Q: What does r2SCAN give for Y3ReO8 [P21/c]?
A: The n-type DOS effective mass is 3.1 mₑ, the N_c at 300 K is 1.4e+20 cm^-3, the CB1–CB2 separation is 0.04 eV, the valence-band hole effective mass is 10 mₑ, the m_dh* is 11 mₑ and the effective density of states at the valence band edge at 300 K is 9e+20 cm^-3.

Task: estimate the r2SCAN+rVV10 result for RbPbBiBr6 [#163].
Answer: n-type DOS effective mass 0.73 mₑ, N_c at 300 K 1.6e+19 cm^-3, CB1–CB2 separation 0.07 eV, valence-band hole effective mass 9.7 mₑ, m_dh* 13 mₑ and effective density of states at the valence band edge at 300 K 1.2e+21 cm^-3

Task: estimate the r2SCAN+rVV10 result for C2H5NS [#14].
Answer: n-type DOS effective mass 1.6 mₑ, N_c at 300 K 5e+19 cm^-3, CB1–CB2 separation 0.26 eV, valence-band hole effective mass 9.2 mₑ, m_dh* 11 mₑ and effective density of states at the valence band edge at 300 K 8.9e+20 cm^-3

Q: What does r2SCAN+U give for Li8Ti4O11 [#1]?
A: The n-type DOS effective mass is 5.5 mₑ, the N_c at 300 K is 3.2e+20 cm^-3, the CB1–CB2 separation is 0.05 eV, the valence-band hole effective mass is 4.1 mₑ, the m_dh* is 3.8 mₑ and the effective density of states at the valence band edge at 300 K is 1.9e+20 cm^-3.

Task: estimate the r2SCAN+U result for Mg2Ni(SeO3)2Cl2 [#12].
Answer: n-type DOS effective mass 25 mₑ, N_c at 300 K 3.2e+21 cm^-3, energy offset of the next same-spin conduction band 0.53 eV, valence-band hole effective mass 9.9 mₑ, m_dh* 7.6 mₑ and effective density of states at the valence band edge at 300 K 5.3e+20 cm^-3

Task: estimate the r2SCAN result for Na3LiHf2O6 [#12].
Answer: n-type DOS effective mass 1.4 mₑ, N_c at 300 K 4.3e+19 cm^-3, CB1–CB2 separation 0.47 eV, valence-band hole effective mass 2.9 mₑ, m_dh* 5.9 mₑ and effective density of states at the valence band edge at 300 K 3.6e+20 cm^-3

Task: estimate the r2SCAN+rVV10 result for Ag2PbCdCl6 [#148].
Answer: n-type DOS effective mass 0.69 mₑ, N_c at 300 K 1.4e+19 cm^-3, CB1–CB2 separation 0.89 eV, valence-band hole effective mass 4.4 mₑ, m_dh* 14 mₑ and effective density of states at the valence band edge at 300 K 1.3e+21 cm^-3

Q: What does r2SCAN give for Ag3PS4 [P-43n]?
A: The n-type DOS effective mass is 0.24 mₑ, the N_c at 300 K is 2.9e+18 cm^-3, the CB1–CB2 separation is 0.45 eV, the valence-band hole effective mass is 0.88 mₑ, the m_dh* is 2.8 mₑ and the effective density of states at the valence band edge at 300 K is 1.2e+20 cm^-3.

Task: estimate the r2SCAN result for RbAgCuF6 [#5].
Answer: n-type DOS effective mass 10 mₑ, N_c at 300 K 8e+20 cm^-3, energy offset of the next same-spin conduction band 0.40 eV, valence-band hole effective mass 45 mₑ, m_dh* 20 mₑ and effective density of states at the valence band edge at 300 K 2.3e+21 cm^-3

Q: What does r2SCAN+U give for Sr2Fe(PO4)3 [#15]?
A: The n-type DOS effective mass is 20 mₑ, the N_c at 300 K is 2.3e+21 cm^-3, the energy offset of the next same-spin conduction band is 0.00 eV, the valence-band hole effective mass is 5.9 mₑ, the m_dh* is 5.5 mₑ and the effective density of states at the valence band edge at 300 K is 3.2e+20 cm^-3.

Task: estimate the r2SCAN+rVV10 result for Na2ZnSiTe4 [#121].
Answer: n-type DOS effective mass 0.28 mₑ, N_c at 300 K 3.7e+18 cm^-3, CB1–CB2 separation 2.40 eV, valence-band hole effective mass 0.57 mₑ, m_dh* 1.7 mₑ and effective density of states at the valence band edge at 300 K 5.6e+19 cm^-3

Task: estimate the r2SCAN result for K3B6O10Br [#160].
Answer: n-type DOS effective mass 0.51 mₑ, N_c at 300 K 9.1e+18 cm^-3, CB1–CB2 separation 1.25 eV, valence-band hole effective mass 24 mₑ, m_dh* 18 mₑ and effective density of states at the valence band edge at 300 K 1.9e+21 cm^-3

Q: What does r2SCAN+rVV10 give for C22H40N10O8 [P-1]?
A: The n-type DOS effective mass is 7.5 mₑ, the N_c at 300 K is 5.2e+20 cm^-3, the CB1–CB2 separation is 0.00 eV, the valence-band hole effective mass is 33 mₑ, the m_dh* is 17 mₑ and the effective density of states at the valence band edge at 300 K is 1.8e+21 cm^-3.

Q: What does r2SCAN+rVV10 give for LaYCl6 [R-3]?
A: The n-type DOS effective mass is 22 mₑ, the N_c at 300 K is 2.5e+21 cm^-3, the CB1–CB2 separation is 0.02 eV, the valence-band hole effective mass is 5.2 mₑ, the m_dh* is 15 mₑ and the effective density of states at the valence band edge at 300 K is 1.5e+21 cm^-3.

Task: estimate the r2SCAN result for MgHgO2 [#166].
Answer: n-type DOS effective mass 1.9 mₑ, N_c at 300 K 6.6e+19 cm^-3, CB1–CB2 separation 2.75 eV, valence-band hole effective mass 2.1 mₑ, m_dh* 4.5 mₑ and effective density of states at the valence band edge at 300 K 2.4e+20 cm^-3

Q: What does r2SCAN+U give for CsK2V3F12 [P-1]?
A: The n-type DOS effective mass is 19 mₑ, the N_c at 300 K is 2.1e+21 cm^-3, the energy offset of the next same-spin conduction band is 0.01 eV, the energy separation to the opposite-spin conduction band minimum is 1.23 eV, the valence-band hole effective mass is 43 mₑ and the m_dh* is 14 mₑ.

Q: What does r2SCAN+rVV10 give for Cu2Al2Te3S [#5]?
A: The n-type DOS effective mass is 0.25 mₑ, the N_c at 300 K is 3.1e+18 cm^-3, the CB1–CB2 separation is 0.65 eV, the valence-band hole effective mass is 0.49 mₑ, the m_dh* is 0.68 mₑ and the effective density of states at the valence band edge at 300 K is 1.4e+19 cm^-3.

Q: What does r2SCAN give for Cs2RbIn9 [#119]?
A: The n-type DOS effective mass is 0.32 mₑ, the N_c at 300 K is 4.6e+18 cm^-3, the CB1–CB2 separation is 0.39 eV, the valence-band hole effective mass is 0.21 mₑ, the m_dh* is 1.5 mₑ and the effective density of states at the valence band edge at 300 K is 4.4e+19 cm^-3.

Task: estimate the r2SCAN+U+rVV10 result for K2FeSnCl6 [#2].
Answer: n-type DOS effective mass 4.0 mₑ, N_c at 300 K 2e+20 cm^-3, energy offset of the next same-spin conduction band 0.06 eV, valence-band hole effective mass 1.9 mₑ, m_dh* 2.3 mₑ and effective density of states at the valence band edge at 300 K 8.5e+19 cm^-3

Q: What does r2SCAN+rVV10 give for C12H11Cl2HgNO3 [#2]?
A: The n-type DOS effective mass is 7.6 mₑ, the N_c at 300 K is 5.2e+20 cm^-3, the CB1–CB2 separation is 0.40 eV, the valence-band hole effective mass is 17 mₑ, the m_dh* is 8.7 mₑ and the effective density of states at the valence band edge at 300 K is 6.4e+20 cm^-3.

Q: What does r2SCAN+rVV10 give for C7H7N3O [#14]?
A: The n-type DOS effective mass is 7.8 mₑ, the N_c at 300 K is 5.5e+20 cm^-3, the CB1–CB2 separation is 0.00 eV, the valence-band hole effective mass is 4.2 mₑ, the m_dh* is 4.2 mₑ and the effective density of states at the valence band edge at 300 K is 2.1e+20 cm^-3.

Q: What does r2SCAN give for BiInF6 [#148]?
A: The n-type DOS effective mass is 0.88 mₑ, the N_c at 300 K is 2.1e+19 cm^-3, the CB1–CB2 separation is 1.78 eV, the valence-band hole effective mass is 1.8 mₑ, the m_dh* is 4.8 mₑ and the effective density of states at the valence band edge at 300 K is 2.6e+20 cm^-3.

Task: estimate the r2SCAN+rVV10 result for C8H9NO3 [#2].
Answer: n-type DOS effective mass 5.4 mₑ, N_c at 300 K 3.1e+20 cm^-3, CB1–CB2 separation 0.14 eV, valence-band hole effective mass 6.6 mₑ, m_dh* 8.9 mₑ and effective density of states at the valence band edge at 300 K 6.6e+20 cm^-3

Task: estimate the r2SCAN+rVV10 result for RaPuBr6 [#148].
Answer: n-type DOS effective mass 5.6 mₑ, N_c at 300 K 3.3e+20 cm^-3, energy offset of the next same-spin conduction band 0.22 eV, energy separation to the opposite-spin conduction band minimum 1.17 eV, valence-band hole effective mass 5.6 mₑ and m_dh* 6.3 mₑ